Ta₃Rh₃ZnSb₂ [Imm2], temperature: 300
functional: self-consistent phonons (a learned potential corrected by r2SCAN, on DFT's structure as the potential relaxed it when warm)
static ω_min in the supercell (SCPH, r2SCAN-corrected ML potential, T = 300 K): 29 cm-1
static frequency of the softest cell-doubling mode at 300 K (SCPH, r2SCAN-corrected potential): 58 cm-1
static-limit frequency of the softest q = 0 optical phonon at 300 K from SCPH with a machine-learned force field corrected to r²SCAN: 108 cm-1
anharmonicity measure σ at 300 K from SCPH with an r2SCAN-corrected potential: 0.14
volume at 300 K from SCPH with an r2SCAN-corrected machine-learned potential: 18.91 Å^3/atom
vibrational free energy at 300 K from SCPH with an r2SCAN-corrected potential: -21.5 meV/atom